Q: What does hybrid DFT (HSE06) give for BaBiPdNbO6 (R3)?
A: The formation energy is -1.9 eV/atom.

Q: What does DFT (r2SCAN) give for the (301) surface of LiBH4 (P42/m) (remark: perhaps lowered by a distortion)?
A: The surface energy is 0.1 J/m2.

Task: estimate the r2SCAN+U result for NaBaTi5OsO14 (No. 160).
Answer: magnetisation with spins free to turn 0.00 T and net moment per magnetic atom with spins free to turn 0.00 μB

Task: estimate the DFT (r2SCAN) result for AlPO4(101) (No. 141).
Answer: ionization potential 7.4 eV

Task: estimate the DFT (r2SCAN) result for Ca3Ru (No. 164).
Answer: formation energy 0.0 eV/atom

Q: What does DFT (r2SCAN) give for Pt4Au5P (No. 63)?
A: The magnetic moment is 0.0 μB/atom.

Task: estimate the r2SCAN+DMFT at 600 K with a fixed double counting result for Co3Si5 (No. 166) (double counting: fixed, bands: r2scan, kelvin: 600).
Answer: magnetic ions' share of the states at the poorer edge of the gap by DMFT, taken as 0 if there is no gap or a wide band sets it 0.00 %

Task: estimate the DFT (r2SCAN) result for WOs7 (No. 187).
Answer: bulk modulus 412 GPa

Q: What does DFT (r2SCAN) give for Ca3NbO6 (P21)?
A: The bulk modulus is 115 GPa.

When InSe (R3m) is measured, the smallest direct gap is 1.35 eV (rhombohedral).
Q: What does evGW0 from r2SCAN give for γ-InSe (R3m)?
A: The least direct gap by evGW0 is 1.52 eV.

Task: estimate the r2SCAN+U result for Cu3MnInSnO6 (No. 5).
Answer: formation energy -1.4 eV/atom

Task: estimate the r2SCAN+rVV10 result for ScWAs3 (No. 1).
Answer: magnetic moment 0.0 μB/atom